First-principles data

Q: What does HSE06 on r²SCAN geometries give for an O atom (bonded to 1 In and 2 Zn; 1.72 Å from the defect) at interstitial H (charge -1; as a hydroxyl; nearest metals Zn at 2.6 Å, In at 2.8 Å, In at 2.8 Å, Zn at 2.9 Å and Zn at 3.1 Å) in amorphous InGaZnO4 of low density (4.75 g/cm³) (remark: such values missed their lab check; a learned potential made the glass; it may ionize in a larger cell; metals trap two of the electrons, and in HSE06 such forms are almost never as stable as charge +1)?
A: The electric quadrupole coupling constant C_Q of the O-17 nucleus is 3.17 MHz.